DFT results

## tetragonal Sr2Cu4GeAs3 (space group #115), Ge_{As}⁰ (5-fold site), 30-atom host supercell
r²SCAN results
mean outward relaxation of the nearest neighbours around the defect: -0.038 angstrom
maximum displacement of a host atom from its unrelaxed position: 0.048 angstrom

## rhombohedral Ga4Al2N5P (space group #146), V_{N}⁰ (site 1 of 3), 24-atom host supercell
HSE results
mean outward relaxation of the nearest neighbours around the defect: 0.023 angstrom
maximum displacement of a host atom from its unrelaxed position: 0.277 angstrom

## tetragonal BaSr2Ti3O9 (space group #123), V_{O}⁰ (site 4 of 4), 30-atom host supercell
r²SCAN results
remark: doubtful: the cell's symmetry or starting geometry may have kept it from a lower structure
mean outward relaxation of the nearest neighbours around the defect: 0.155 angstrom
maximum displacement of a host atom from its unrelaxed position: 0.155 angstrom

## tetragonal YScAs2O8 (space group #119), Y_{Sc}⁰, 48-atom host supercell
HSE results
mean outward relaxation of the nearest neighbours around the defect: 0.072 angstrom
maximum displacement of a host atom from its unrelaxed position: 0.074 angstrom